DFT results

polar orthorhombic HfO$_2$ (Pca2$_1$), F substituting for O complexed with Mg substituting for Hf, charge 0, spin 1/2, on the O site with 3 Hf at a mean 2.10 Å, about C1 symmetry, nucleus: O with 3 Hf at 2.05 to 2.14 Å, 2.76 Å from the atom with the most spin | r2SCAN on HSE06 geometries (remark: this charge is never the stable one; the electron may be partly the host's own) | ¹⁷O NQCC: 2.19 MHz | Voronoi spin population of the atom: 0.025 electrons
C54-type TiSi$_2$(001), clean and reconstructed, after I adsorption at 5.1 nm⁻², reaction 1/2 I2(g) → I(surface), 1.57 nm² cell | r2SCAN+rVV10 (remark: not checked against measurements; a rebuilt layer, which a real surface needn't reach) | average ΔE of reaction over the coverage range from zero to the present coverage: -2.09 eV | ΔE$_r$ averaged over the coverage interval starting at 3.8 nm⁻² and ending at this coverage: -2.22 eV
amorphous oxide of In and Ga in the atomic ratio 1:2, O atom (bonded to 1 In and 2 Ga; 2.86 Å from the defect) at interstitial H (charge -1; as H on metal; nearest metals Ga at 1.6 Å, Ga at 2.2 Å, Ga at 2.6 Å, In at 2.8 Å and Ga at 3.1 Å) | r2SCAN (remark: such values missed their lab check; a learned potential made the glass; usually not the lowest form at this charge) | ¹⁷O C_Q: 4.21 MHz | η$_Q$: 0.36
initially bare m-WO$_3$(001) after substitution of 3.7 O/nm² by 2 F per O removed, 1.08 nm² cell | RPBE//r2SCAN+rVV10 (remark: a rebuilt layer, which a real surface needn't reach) | vacuum level shift relative to the unmodified surface, referenced to the electrostatic potential deep in the slab: 1.07 eV
amorphous In-Ga oxide (In:Ga = 2:1), Ga atom (with a share of the trapped electrons; neighbours O at 1.88, 1.90 and 1.94 Å; nearest metal Ga at 2.55 Å; 1.68 Å from the defect) at an O vacancy (charge 0; the missing O was bonded to 2 In and 2 Ga; nearest metals Ga at 1.6 Å, Ga at 1.7 Å, In at 2.6 Å, In at 2.8 Å and Ga at 3.4 Å) | LAK on r2SCAN geometries (remark: such values missed their lab check; a learned potential made the glass; includes a lasting rearrangement of the glass; the sign means little, as η is near 1) | ⁷¹Ga quadrupole coupling constant (C_Q): -18.9 MHz | η$_Q$: 0.95
parallel-stacked bilayer MoSi$_2$N$_4$ (AbBcBbA BcCaCcB), under a vertical pressure of 4 GPa, sites lettered from the bottom, anions in capitals | HSE06 on r2SCAN+rVV10 geometries (remark: not checked against measurements) | calculated bandgap: 2.07 eV
amorphous oxide of In and Zn in the atomic ratio 2:1, O atom (bonded to 3 In; 2.74 Å from the defect) at interstitial H (charge +1; as a hydroxyl; nearest metals In at 2.6 Å, In at 2.6 Å, In at 2.6 Å, In at 2.7 Å and Zn at 2.8 Å) | LAK on r2SCAN geometries (remark: such values missed their lab check; a learned potential made the glass; includes a lasting rearrangement of the glass) | ¹⁷O C_Q: 4.57 MHz
nitrided SiO$_2$ film on the Si(001) substrate, Si atom (bonded to 1 N at 1.75 Å, 1 S at 2.16 Å and 2 Si at 2.34 to 2.36 Å; bonded to the added S; 1.2 Å into the Si from the interface) at a regular Si-Si bond with added S (charge 0; 0.9 Å into the Si from the interface) in a stack | HSE06 ΔSCF (remark: atoms' shifts narrowly missed their lab check; one small model of the interface; the frozen core made Si's shifts 12% too large in test molecules) | Si 2p core-level shift relative to the same atom in the defect-free structure: 0.38 eV